Calculated properties

Q: What does B3LYP-D4/C-PCM with no outer waters give for [Cu(C$_{6}$H$_{12}$NO$_{4}$)(H$_{2}$O)$_{2}$]⁺ in aqueous solution (distorted octahedral, doublet, ligand bound by 2 alcohol OH, 1 amine N and 1 carboxyl O, protonated at coordinated alcohol O ×2; ligand, in any protonation state: bicinate)?
A: The Cu–O(carboxyl) distance is 1.949 Å, the copper–amine nitrogen bond length is 2.063 Å, the bond length between Cu and the ligand's alcohol OH is 2.384 Å, the r$_{min}$(Cu–O$_{water}$) is 2.037 Å and the longest Cu–O(H2O) bond is 2.060 Å.